Bi2WO4(TeO3)2 (C2/c) by r2SCAN+rVV10 shifted to the HSE06 gap => static index of refraction (electronic only) 2.29, optical permittivity ε_opt 5.23, refractive index at 589 nm 2.37, long-wavelength birefringence 0.059, birefringence at 589 nm 0.067, Abbe number V_d 20
K2CdBr3Cl (Immm) by r2SCAN+rVV10 shifted to the HSE06 gap => static index of refraction (electronic only) 1.73, optical permittivity ε_opt 3.01, refractive index at 589 nm 1.77, long-wavelength birefringence 0.030, birefringence at 589 nm 0.036, Abbe number V_d 28
monoclinic TlPbMnCl5 (thallium lead manganese chloride) (C2/c, monoclinic) by r2SCAN+U+rVV10 shifted to the HSE06 gap => static index of refraction (electronic only) 1.88, optical permittivity ε_opt 3.54, refractive index at 589 nm 1.93, long-wavelength birefringence 0.050, birefringence at 589 nm 0.056, Abbe number V_d 24
monoclinic BiTa3O9 (bismuth tantalum oxide) (P21/m, monoclinic) by r2SCAN shifted to the HSE06 gap => static index of refraction (electronic only) 2.26, optical permittivity ε_opt 5.10, refractive index at 589 nm 2.33, long-wavelength birefringence 0.109, birefringence at 589 nm 0.118, Abbe number V_d 24
RbSeF6 (R-3m) by r2SCAN shifted to the HSE06 gap => static index of refraction (electronic only) 1.58, optical permittivity ε_opt 2.49, refractive index at 589 nm 1.24, long-wavelength birefringence 0.033, birefringence at 589 nm 0.173, direct-transition absorption onset at α = 1 × 10⁴ cm⁻¹ 1.78 eV
Mn4SiO4(TeO3)Cl2 (P21/m) by r2SCAN+U+rVV10 shifted to the HSE06 gap => static index of refraction (electronic only) 1.91, optical permittivity ε_opt 3.64, refractive index at 589 nm 1.95, long-wavelength birefringence 0.075, birefringence at 589 nm 0.086, Abbe number V_d 28
tetragonal Mn2GaO4 (manganese gallium oxide) (P4122, tetragonal) by r2SCAN+U shifted to the HSE06 gap => static index of refraction (electronic only) 2.04, optical permittivity ε_opt 4.15, refractive index at 589 nm 2.11, long-wavelength birefringence 0.175, birefringence at 589 nm 0.215, Abbe number V_d 15
monoclinic Cs2Ce2SnSe6 (cesium cerium tin selenide) (C2/m, monoclinic) by r2SCAN+rVV10 shifted to the HSE06 gap => static index of refraction (electronic only) 2.63, optical permittivity ε_opt 6.90, refractive index at 589 nm 2.63, long-wavelength birefringence 0.497, birefringence at 589 nm 0.217, direct-transition absorption onset at α = 1 × 10⁴ cm⁻¹ 1.29 eV